compound  symmetry  functional  mixing enthalpy with respect to R3m CdS and R3m ZnS [meV/atom]
monoclinic ordered Zn₀.₇₅Cd₀.₂₅S  Pm, monoclinic  SevenNet-l3i5 (machine-learned potential)  15.11